DFT results

| Crystal | Case | Theory | Remark | ¹³⁹La Fermi contact hyperfine coupling [MHz] | Axial component T of the ¹³⁹La A-tensor (A∥ = a<sub>iso</sub> + 2T) [MHz] |
|---|---|---|---|---|---|
| hexagonal lanthanum oxide | oxygen vacancy complexed with aluminum incorporated on the lanthanum sublattice (VO–AlLa), charge -1, spin 1/2, on the O site with 4 La at a mean 2.39 Å, about Cs symmetry, nucleus: La with 6 O at 2.38 to 2.84 Å, with the most spin, mean of 2 alike | DD-PBE0 on HSE06 geometries | hardly checked against measurements for such a metal; the orbital term is left out, and may be large; the isotropic part lacks core polarization | 70.7 | 14.2 |